Computed values

Task: estimate the r2SCAN+rVV10 result for a ferroelectric Pca2_1 ZrO2(001) film sandwiched between W(110) electrodes under short-circuit conditions (8 cation planes thick, bcc W strained to fit the film, abrupt single-domain model, polarization counted from cubic fluorite, with 1/2 O added for each outermost cation at its top interface, polarized away from the top interface, at the interface that the polarization points toward) (remark: not checked against measurements).
Answer: O(film)–W(electrode) contacts per unit interface area 8.8 per nm², shortest contact distance between film O and electrode W atoms 2.00 angstrom, interatomic distance averaged over O(film)···W(electrode) contacts 2.08 angstrom, Zr(film)–W(electrode) contacts per unit interface area 28.8 per nm², shortest contact distance between film Zr and electrode W atoms 2.84 angstrom and interatomic distance averaged over Zr(film)···W(electrode) contacts 3.26 angstrom

Q: What does r2SCAN+rVV10 give for a ferroelectric Pca2_1 Hf0.5Zr0.5O2(001) film sandwiched between Mo(110) electrodes under short-circuit conditions (8 cation planes thick, ordered alloy, bcc Mo strained to fit the film, abrupt single-domain model, polarization counted from cubic fluorite, with W in place of the metal of the electrode's first plane at its top interface, polarized away from the top interface, at the interface that the polarization points away from) (remark: not checked against measurements)?
A: The O(film)–W(electrode) contacts per unit interface area is 18.9 per nm², the shortest contact distance between film O and electrode W atoms is 2.07 angstrom, the interatomic distance averaged over O(film)···W(electrode) contacts is 2.18 angstrom, the Zr(film)–W(electrode) contacts per unit interface area is 13.9 per nm², the shortest contact distance between film Zr and electrode W atoms is 2.93 angstrom and the interatomic distance averaged over Zr(film)···W(electrode) contacts is 3.41 angstrom.